Calculated properties

According to HSE06 hybrid DFT, YBrF2 in R-3m has a calculated Eg of 6.19 eV.
At the r2SCAN meta-GGA level, NiZrAs in P63/mmc shows a closest Ni–As contact distance of 2.24 Å and a closest Zr–Ni contact distance of 2.90 Å.